DFT results

RPBE at r2SCAN's lattice gives H in an interstitial position paired with Zr-site La in monoclinic zirconium oxide (P2_1/c, No. 14) (charge state -2, C1 symmetry) an average distance between the defect H and its 2 neighbouring Zr atoms in a supercell of 72 lattice sites sampled at a single k-point of 2.091 Å.